formula; space group; functional; ΔH_f [eV/atom]
tetragonal TiMo5Ir2; P-4m2, #115; DFT-PBEsol; -0.24
Al3GaPAsSb2; Amm2; DFT-PBEsol; -0.23